Computed values

[hybrid DFT (HSE06)] MnNiF₆ in R-3: electron effective mass m* = 2.26 m_0
[MACE-MPA-0 (machine-learned potential)] Hf₂NbAl in Cmcm: frequency of the lowest Γ-point optical mode (negative values denote imaginary frequencies) = 67.92 cm-1
[r²SCANh] ordered Si₀.₅Ge₀.₅ in P6₃mc: calculated Eg^dir = 1.399 eV
[DFT (r2SCAN)] LuFeNSe in P4/mmm (remark: not the ground state): largest single-site spin moment (m_max) = 3.280 μ_B